First-principles data

crystal, space group, theory, cell volume per atom [Å3/atom]
monoclinic Hf₂Te₅, No. 11, r2SCAN, 32.0
trigonal LuSiBr₆, No. 162, r2SCAN+rVV10, 33.4